First-principles data

Within MACE-MPA-0 (machine-learned potential), Zn₂SiGeP₄ (Pc, No. 7) (superlattice with 2/2 periodicity) is found to have a G_VRH of 30.02 GPa, a modulus of elasticity (Hill average) of 79.83 GPa, a Voigt-Reuss-Hill Poisson ratio ν_VRH of 0.330, an isotropic aggregate VP of 5.672 km/s, a transverse wave speed cT in a polycrystalline solid of 2.860 km/s and a Debye temperature from elastic wave velocities of 351.1 K.